Task: estimate the rev-vdW-DF2//r2SCAN+rVV10 result for the reaction Ru(PhEt)(Et-chd) → Ru(PhEt)* + Et-chd (Ru(PhEt)(Et-chd) = (1-ethyl-1,4-cyclohexadiene)(ethylbenzene)ruthenium) at a full inhibitor layer of trimethoxy(propyl)silane (bound by Si(nPr)(OMe)3 + H* → SiC5H13O2* + CH4O; 2.8 per nm²) on amorphous SiO2 with 4.1 OH/nm² (1.45 nm² of surface per supercell) (remark: not checked against measurements; from a constrained structure, not a true saddle; one patch of a glass that a learned potential made; the slab has a lower form).
Answer: ΔE_TS (vs. separated reactants) 5.71 eV and TS energy on the inhibited surface relative to that on the uninhibited surface, each at its best site 5.30 eV

Task: estimate the r2SCAN+rVV10 result for the reaction Ru(chd)(CO)3 → C9H7O3Ru* + H* (by C-H scission; Ru(chd)(CO)3 = tricarbonyl(1,3-cyclohexadiene)ruthenium) at a full inhibitor layer of acetic acid (bound by AcOH → C2H3O2* + ½ H2; 7.6 per nm²), less one molecule per cell, on Ru (0001), bare (1.57 nm² of surface per supercell) (remark: not checked against measurements).
Answer: ΔE_TS (vs. separated reactants) 1.28 eV, transition-state energy relative to the adsorbed state 1.81 eV and TS energy on the inhibited surface relative to that on the uninhibited surface, each at its best site 4.27 eV

Task: estimate the HSE06-D3(BJ)//r2SCAN+rVV10 result for the reaction [C6H4N3]* + Hf(NMe2)4 → NMe2* + [C6H4N3]Hf(NMe2)3 (Hf(NMe2)4 = tetrakis(dimethylamido)hafnium) at a full inhibitor layer of benzotriazole (bound by benzotriazole + NH2* → C6H4N3* + NH3; 3.4 per nm²), less one molecule per cell, on a-Si3N4 with 4.3 NH2/nm² and 4.3 NH/nm² (1.16 nm² of surface per supercell) (remark: not checked against measurements; from a constrained structure, not a true saddle; its edge-sharing tetrahedra may be unusually reactive; one patch of a glass that a learned potential made; the slab has a lower form; the top may be a constrained point on the way into the layer).
Answer: ΔE_TS (vs. separated reactants) 0.81 eV